Calculated properties

SiO$_2$ with an amorphous structure, one N2 molecule, at one cell's lowest site, centred 3.1 Å from the nearest atom of the undisturbed glass, closest contact N to O 3.07 Å, at rest | r²SCAN+rVV10 (remark: a learned potential made the glass) | net charge of the molecule from Bader analysis: 0.00 e | internuclear distance of the molecule's bond: 1.112 Å | maximum host-atom displacement: 0.04 Å | energy cost of deforming the glass: 0.00 eV
In-Ga-Zn oxide (amorphous, 3:1:2 metal atomic ratio), O atom (bonded to 1 In and 2 Zn at 1.92 to 2.12 Å), defect-free, quenched sample 3 | LAK on r²SCAN geometries (remark: such values missed their lab check; a learned potential made the glass) | oxygen-17 quadrupolar coupling C_Q: 2.41 MHz
(2×1)-reconstructed Si(100) carrying one H on every dimer atom, etch step (*Si)2(*SiH)SiH + HCl(g) → (*Si)2SiHCl + *SiH2 (HCl breaking the Si-Si dimer bond), 1.18 nm² cell | ωB97M-V//r²SCAN+rVV10 (remark: not checked against measurements) | ΔE$_{ads}$ before reaction (negative if bound): -0.14 eV | E(product) − E(separated reactants): -1.02 eV
the gas-phase dissociative electron attachment e⁻ + GeCp2 → GeCp + Cp⁻ | r²SCAN-D4//ωB97X-D3(BJ) (remark: not checked against measurements) | thermodynamic threshold energy at 0 K: 0.94 eV
amorphous InGaZnO4 of low density (5.53 g/cm³), Zn atom (bonded to 5 O at 1.93 to 2.27 Å), defect-free, quenched sample 8 | r²SCAN with semicore states (remark: such values missed their lab check; a learned potential made the glass) | electric quadrupole interaction constant C_Q(⁶⁷Zn): -15.5 MHz
Si0.5Ge0.5(100), with OH on each dimer's Si and H on its Ge, on alternate sides of the row, after replacing 3.3 OH per nm² by Cl, 1.23 nm² cell | RPBE//r²SCAN+rVV10 (remark: one random arrangement of the alloy; r2SCAN+rVV10 missed its lab check on level shifts) | ΔE$_{vac}$ vs. the unmodified surface (referenced to the potential deep in the slab): 0.95 eV
Cl at the asymmetric 52.2° grain boundary (3 $\bar{4}$ 0)/(2 $\bar{1}$1 10) (Σ75) in fcc Rh, lowest arrangement found, 3.69 solute atoms per nm² | r2SCAN (remark: the solute changed the boundary's structure) | min. Cl-Rh interatomic distance, d$_{min}$: 2.28 Å | mean net atomic charge of the Cl solutes from Bader analysis: -0.42 e | Voronoi volume averaged over the chlorine impurity atoms: 16.8 Å³
the gas-phase dissociation GeH3Ph → GeH2Ph + H | ωB97M-V//ωB97X-D3(BJ) (remark: not checked against measurements) | bond dissociation energy D_0: 3.49 eV
amorphous In2O3, O atom (bonded to 3 In; 3.75 Å from the defect) at an O vacancy (charge +2; the missing O was bonded to 4 In; nearest metals In at 2.2 Å, In at 2.5 Å, In at 2.9 Å, In at 3.0 Å and In at 3.6 Å) | LAK on r²SCAN geometries (remark: such values missed their lab check; a learned potential made the glass) | oxygen-17 quadrupolar coupling C_Q: 5.07 MHz
zincblende GaN with 4.17% of the cations replaced by Mg and 4.17% of the anions by O, stress-free, one quasi-random Ga46Mg2N46O2 cell | PBEsol (remark: not checked against measurements) | energy relative to the wurtzite phase: 14.2 meV per formula unit
gas-phase reaction GaCl2(OSiMe3) → GaCl2 + OSiMe3 | a collision-limit estimate on ωB97M-V//PBE0-D3(BJ) (remark: not checked against measurements) | log10 k$_∞$ (s⁻¹), upper bound, 200 °C: -27.5 | log10 k$_∞$ (s⁻¹), upper bound, 300 °C: -19.2 | log10 k$_∞$ (s⁻¹), upper bound, 400 °C: -13.4
F-substituted anatase TiO$_2$(101), with 5.2 O/nm² of the initially bare surface replaced by 2 F per O, 1.16 nm² cell | HSE06//r²SCAN+rVV10 | HOMO level of the slab relative to vacuum: -10.44 eV | conduction band minimum of the slab relative to vacuum: -6.57 eV
silicon vacancy (V_Si) in the vicinity of the Si(001)-Si$_4$O$_5$N$_2$ interface, 0.6 Å into the Si from interface 2, at a site bonded to 2 O + 2 Si, Fermi level at the VBM of Si, against Si | r2SCAN (remark: one site in one model; the defect moves or rebonds away from this site; includes a wider rearrangement of the stack; probably a metastable form; not checked against measurements) | defect formation energy E$_f$ for q = -1: 4.24 eV
gas-phase reaction [Ga(OiPr)]2 → 2 Ga(OiPr) | a collision-limit estimate on r²SCAN-D4//PBE0-D3(BJ) (remark: not checked against measurements) | log10 k$_∞$ (s⁻¹), upper bound, 200 °C: 6.2 | log10 k$_∞$ (s⁻¹), upper bound, 300 °C: 8.6 | log10 k$_∞$ (s⁻¹), upper bound, 400 °C: 10.2
an adlayer of CH3O on Ni/Si-terminated NiSi(010) (axes b < a < c), 1.16 nm² cell | rev-vdW-DF2 (remark: not checked against measurements; the surface itself rearranges; may be far too high, as forms that rebuild the surface were set aside) | Ē_f per adsorbate (θ = 10.4 nm⁻², zero of energy: CH$_4$(g), H$_2$O(g), H$_2$(g)): 0.43 eV
reaction Ru(tmm)* + O* → Ru(CH2C(CH)CH2)* + OH* on Ru(10-15), tmm: trimethylenemethane | r²SCAN+rVV10//rev-vdW-DF2 (remark: the same calculation in rev-vdW-DF2 missed its lab check) | activation energy relative to the separately adsorbed reactants: 1.84 eV
reaction [Ni(H$_2$O)$_6$]²⁺ + C$_6$H$_5$O⁻ ⇌ [Ni(C$_6$H$_5$O)(H$_2$O)$_5$]⁺ + H$_2$O in aqueous solution, ligand, in any protonation state: phenolate | PBE0-D3(BJ)/SMD//B3LYP-D4 with 12 explicit outer waters (remark: the same calculation in ωB97M-V/SMD missed its lab check; the method's mean absolute error on like measurements is 2.2 log units) | log stability constant (log₁₀ K) at 25 °C: 5.3
gas-phase reaction Hf(NHtBu)4 → Hf(NH2)(NHtBu)3 + Me2C=CH2 | ωB97M(2)//PBE0-D3(BJ) (remark: not checked against measurements) | ΔH$_{rxn}$ at 298 K: 71.8 kJ/mol
Al7 Ga1 N8 (space group Cm), Ga-site Ru, an ordered alloy | r²SCAN with HSE06 band edges (remark: less sure for a partly filled d or f shell; a charge may not be stable; an unsure finite-size correction; the host's gap may be too narrow) | (+2/+3) level relative to the valence band maximum: 0.22 eV | (+2/+3) level's depth below the conduction band minimum: 5.01 eV
germanium (space group Fd$\bar{3}$m), substitutional Bi on the Ge site at the 30° Shockley partial dislocation, Burgers vector 1/6⟨112⟩, line along ⟨110⟩, glide plane (111), core structure: glide set, with its core atoms paired along the line, one defect per 16.1 Å of line | HSE06 on r²SCAN geometries (remark: the same calculation in r2SCAN missed its lab check in Si; an electronic state is unsure) | binding energy to the dislocation in charge state +1 (positive = attractive): 0.26 eV
wurtzite Al0.75Sc0.25N with Hf on 18.8% of the cation sites and compensating vacancies on 6.25% of the cation sites, stress-free, one quasi-random Al24Sc12Hf9N48 cell | r²SCAN+rVV10 | effective coordination number of N: 3.7 | mean interatomic distance from N to its bonded neighbors: 1.988 Å
In-Ga-Zn oxide (amorphous, 1:2:1 metal atomic ratio), O atom (bonded to 2 In, 1 Ga and 1 Zn at 1.87 to 2.48 Å), defect-free, quenched sample 4 | HSE06 on r²SCAN geometries (remark: such values missed their lab check; a learned potential made the glass; the sign means little, as η is near 1) | oxygen-17 quadrupolar coupling C_Q: 2.87 MHz
the reaction Mo(NH)F5* → Mo(NH)F4* + F* on Mo/N-terminated β-Mo2N(001) | r²SCAN+rVV10//rev-vdW-DF2 (remark: this method puts whole depositions too far uphill; may include the slab's own magnetism) | reaction energy for separately adsorbed reactants and products: -2.16 eV
gallium(III) nitride, vacancy on the N sublattice, net spin 1 μB at charge +2 and 0 μB at charge +1 | HISS (remark: one charge is never the lowest (negative U); such values missed their lab check) | lattice relaxation energy in charge state +2, starting from the relaxed structure of charge state +1: 0.93 eV | S$_{HR}$ in charge state +2, from the geometry of charge state +1: 37 | accepting-mode phonon energy ħΩ for charge state +2, along the +2/+1 configuration coordinate: 23 meV | lattice relaxation energy in charge state +1, starting from the relaxed structure of charge state +2: 1.01 eV | S$_{HR}$ in charge state +1, from the geometry of charge state +2: 36 | accepting-mode phonon energy ħΩ for charge state +1, along the +2/+1 configuration coordinate: 25 meV
gaseous GeH3(NHMe), name: (methylamino)germane | CCSD(T)//ωB97X-D3(BJ) (remark: not checked against measurements) | vertical IP: 8.99 eV | AIE: 8.34 eV
F-43m GaAs containing 8.1×10²⁰ cm⁻³ of C_Ga defects (3.7% of Ga sites), periodic array of neutral dopants, at the undoped r2SCAN lattice, no spin-orbit coupling | TASK on r²SCAN geometries (remark: not checked against measurements) | ΔE$_V$ on doping (host-core aligned): -0.019 eV | retained spectral weight at the valence band maximum (VBM): 97 % | atom-projected weight of C at the valence band edge E$_V$: 0.4 %
amorphous Ga2O3, Ga atom (neighbours O at 1.83, 1.84, 1.86 and 1.86 Å; nearest metal Ga at 2.93 Å; 4.06 Å from the defect) at an O vacancy (charge +1; the missing O was bonded to 3 Ga; nearest metals Ga at 1.9 Å, Ga at 2.4 Å, Ga at 3.0 Å, Ga at 3.2 Å and Ga at 3.7 Å) | HSE06 on r²SCAN geometries (remark: not checked against measurements; a learned potential made the glass; this method's Ga and In couplings were 30 to 70% too small in two measured radicals; the isotropic part lacks core polarization; this form is never the stable one in HSE06) | ⁶⁹Ga isotropic HFC constant: 44.8 MHz | principal hyperfine parameter A$_{ii}$(⁶⁹Ga), smallest by absolute value: 42.0 MHz | gallium-69 principal hyperfine parameter A of intermediate magnitude: 42.9 MHz | ⁶⁹Ga hyperfine principal value (largest in magnitude): 49.5 MHz
the gas-phase ion-pair formation e⁻ + c-C4H8 → C4H7⁺ (SMILES [CH]1CCC1) + H⁻ + e⁻, parent molecule: cyclobutane | r²SCAN-D4//ωB97X-D3(BJ) (remark: not checked against measurements) | thermodynamic threshold energy at 0 K: 10.28 eV
disilicon dinitride oxide (space group Cmc2$_1$), Si-site B, charge +1, spin 1, about C1 symmetry, nucleus: N with 1 B at 1.65 Å and 2 Si at 1.80 to 1.82 Å, 2.66 Å from the atom with the most spin | PBEsol on HSE06 geometries | ¹⁴N isotropic hyperfine coupling constant: 6.70 MHz | nitrogen-14 anisotropic hyperfine parameter (A∥ − a)/2: 11.9 MHz | ¹⁴N nuclear quadrupole coupling constant: 1.46 MHz | spin density integrated over the atom's Voronoi cell: 0.510 electrons
single Ru adatom on θ-TaN(0001), with a full layer of NH in the places of the next N | RPBE (remark: the same calculation in r2SCAN+rVV10 missed its lab check on metal adatoms; the adatom is metastable, as it's lower once it enters or rearranges the surface; it has partly or wholly broken a bond of the surface; an idealized termination) | adatom adsorption energy E$_{ads}$ (gas-phase atom as zero, negative if bound): -2.472 eV
F-terminated wurtzite ZnO(10$\bar{1}$0) with 11.9 F/nm², reaction Zn(PMe3)* + 2 F* → Zn vacancy + ZnF2(PMe3)(g) at a top Zn atom (originally bonded to 4 F and 1 O), 1.34 nm² cell | r²SCAN+rVV10 (remark: not checked against measurements; a state may be metastable; the surface is metastable, as it has a lower form) | desorption energy (E$_{des}$) of the etch product: 3.13 eV
wurtzite-structure AlN containing 16.7 at.% magnesium and 8.33 at.% tantalum relative to total cations, (0001) film at +3% biaxial strain, one quasi-random Al36Mg8Ta4N48 cell, single domain | LDA (remark: the same calculation in r2SCAN+rVV10 missed its lab check) | piezoelectric strain coefficient d$_{33}$,f of a clamped thin film, normal to the film plane: 17.87 pm/V